{"compound": "Mo(110), with half a layer of O in threefold hollows (2×1)", "system": "surface Mo atom (bonded to O and 10 Mo, and to F of the adsorbate; 1.2 Å below the adsorbate-free surface's top heavy atom; one of 3 alike) beside reacted ClF3 (split into Cl (on Mo) and 3 × F (on Mo)), coverage 0.89 per nm²", "method": "PBEsol ΔSCF on r2SCAN+rVV10 geometries", "remark": "its lab check passed, but had no case like this; other products may be lower", "Mo 3d5/2 binding energy (referenced to the Fermi level, calibrated to one measured line) [eV]": 228.15, "ΔEB(Mo 3d5/2) relative to the substrate line [eV]": 0.26}